Simulation summary

Ti<sub>2</sub>Ru<sub>3</sub>Ni<sub>2</sub>Al<sub>3</sub> (P4mm) | DFT-PBEsol | bulk modulus 202 GPa
PtNiCuRu (Imm2) | MACE-MPA-0 (machine-learned potential) | bulk modulus 208 GPa
Li<sub>4</sub>Tl<sub>2</sub>ICl<sub>5</sub> (I-42m) | MACE-MPA-0 (machine-learned potential) | bulk modulus 16 GPa
Ba<sub>3</sub>SrCu<sub>2</sub>As<sub>2</sub>O<sub>2</sub> (Pm) | hybrid DFT (HSE06) | bulk modulus 52 GPa
Cu<sub>2</sub>SnCl<sub>6</sub> (R3) | rVV10 | bulk modulus 21 GPa
Y<sub>6</sub>PdCu<sub>5</sub> (Cmmm) | DFT-PBEsol | bulk modulus 81 GPa
In<sub>3</sub>SeF<sub>7</sub> (P3m1) | rVV10 | bulk modulus 18 GPa
Ba<sub>2</sub>NiO<sub>4</sub> (I4/mmm) | SevenNet-0 (machine-learned potential) | bulk modulus 62 GPa